Calculated properties

When IrLa2Ni [Amm2] is calculated with r2SCAN, the G-modulus is 19 GPa and the Young's modulus of elasticity is 53 GPa. We ran r2SCAN on CuIrMg2O6 [P1] and found that its G-modulus is 69 GPa and its Young's modulus of elasticity is 180 GPa. When ordered ZnSe0.25S0.75 [P-43m] is calculated with r2SCAN, the G-modulus is 34 GPa and the Young's modulus of elasticity is 89 GPa. When Al2Cu2SSe3 [C2] is calculated with r2SCAN+rVV10, the G-modulus is 33 GPa and the Young's modulus of elasticity is 86 GPa.